Computed values

| Formula | Symmetry | System | Functional | Mean distance to the closest neighbouring atom [Å] | Film thickness (nucleus to nucleus) [Å] | Minimum nearest-neighbour distance [Å] |
|---|---|---|---|---|---|---|
| PdNi5Al6 | C2/m | (001) surface, 6.1 Å film | GGA-PBEsol | 2.457 | 4.349 | 2.410 |
| AuCuSn8 | C222 | (010) surface, 18.3 Å film | GGA-PBE | 2.796 | 14.52 | 2.727 |